First-principles data

Crystal, Space group, Functional, Inversion energy by r2SCAN (negative if inverted) [eV]
La2Ge2Se, "R-3m, No. 166", r²SCAN with spin-orbit coupling, -0.66
Sn4Mg4Ca3, "Immm, No. 71", r²SCAN with spin-orbit coupling, -0.32